First-principles data

Calculations on Cu2Au7 (P-31m) with rSCAN (remark: doubtful: it includes the strain energy of another functional's geometry) yield a formation energy of 0.00 eV/atom. Calculations on GaAl4As2P3 (I-4m2) with vdW-DF-cx (remark: doubtful: it includes the strain energy of another functional's geometry) yield a formation energy of -0.51 eV/atom. Calculations on TiTaV2Ge2 (P4mm) with SevenNet-0 (machine-learned potential) yield a formation energy of -0.51 eV/atom. Calculations on NbZr5C6 (P-3m1) with DFT (r2SCAN) yield a formation energy of -1.01 eV/atom. With hybrid DFT (HSE06), we obtain for Ga5AlP4Sb2 (Pmm2) a formation energy of -0.40 eV/atom. Calculations on Zn8AgAu (P2/m) with SevenNet-l3i5 (machine-learned potential) yield a formation energy of -0.06 eV/atom. With hybrid DFT (HSE06), we obtain for SnTi2O (Cmmm) a formation energy of -1.20 eV/atom. Calculations on CsAuCdSe2 (Cmme) with MS2 (remark: doubtful: it includes the strain energy of another functional's geometry) yield a formation energy of -0.70 eV/atom. With RPA@r²SCAN, we obtain for NaLiTa2S4 (P-3m1) a formation energy of -1.49 eV/atom. With MS1, we obtain for Pt2CoIn (P4/mmm) a formation energy of -0.38 eV/atom. Calculations on SnSi2O6 (Ima2) with MACE-MPA-0 (machine-learned potential) yield a formation energy of -2.46 eV/atom. With MS2, we obtain for Ca2AuP (Fm-3m) a formation energy of -0.89 eV/atom. With PET-OMat-S (machine-learned potential), we obtain for Ta2RhSi2 (P4/mbm) (remark: doubtful: it relaxed to a cell whose proportions differ from the given one's by over 8%) a formation energy of -0.61 eV/atom. With OFR2, we obtain for CaPtF (R-3m) (remark: doubtful: it includes the strain energy of another functional's geometry) a formation energy of -2.17 eV/atom. Calculations on HfPd2 (I4/mmm) with hybrid DFT (HSE06) yield a formation energy of -0.97 eV/atom. Calculations on MgAlGaO4 (Imma) with hybrid DFT (HSE06) yield a formation energy of -2.66 eV/atom. Calculations on TlPbGaF6 (P3) with PET-MAD-S 1.6 (machine-learned potential) yield a formation energy of -2.61 eV/atom. With MACE-MPA-0 (machine-learned potential), we obtain for Cu3Ir4Ge2 (P-3m1) a formation energy of -0.04 eV/atom. With BEEF-vdW, we obtain for In6N2P3As (P3m1) a formation energy of 0.06 eV/atom. Calculations on Mg6Se5O (P31m) with BLYP yield a formation energy of -1.67 eV/atom. With MACE-MPA-0 (machine-learned potential), we obtain for GaAlO3 (P21/m) a formation energy of -2.54 eV/atom. Calculations on Ta2HfSi3C6 (P3m1) with DFT (r2SCAN) yield a formation energy of -0.10 eV/atom. With DFT-PBEsol, we obtain for Ga5Sb3Se3 (Pmm2) a formation energy of -0.28 eV/atom. With rVV10, we obtain for Na3AsS4 (sodium thioarsenate) (Pmn21) (remark: doubtful: it includes the strain energy of another functional's geometry) a formation energy of -0.82 eV/atom. With DFT-PBEsol, we obtain for PbCdSn2Se4 (Pmmm) a formation energy of -0.47 eV/atom. With DFT-PBEsol, we obtain for MgZn4S5 (I-4m2) a formation energy of -0.94 eV/atom. Calculations on NbTa3CN3 (P3m1) with DFT (LDA) yield a formation energy of -1.24 eV/atom. Calculations on RbTlTeSe4 (Cm) with DFT-PBEsol yield a formation energy of -0.39 eV/atom. With PET-MAD-S 1.6 (machine-learned potential), we obtain for ScAuGaAl4 (P4/mmm) a formation energy of -0.37 eV/atom. Calculations on TaAuAl (P-62m) with DFT (r2SCAN) yield a formation energy of -0.11 eV/atom. With MACE-MPA-0 (machine-learned potential), we obtain for NbWB2 (Amm2) a formation energy of -0.61 eV/atom. With WC, we obtain for NbCr3 (Immm) a formation energy of 0.12 eV/atom.